First-principles data

[HSE06 on r2SCAN geometries] interstitial Ru in a-SiN:H with 20 at.% H, averaged over the lowest-energy site in each cell (remark: not checked against measurements; the glass is a bond-switching model; charge or spin leaves the guest in some cells; an electronic state is unsure; the guest binds to a flaw of the glass in some cells; this method may prefer other sites): transition level above valence band (+3/+2) = 0.06 eV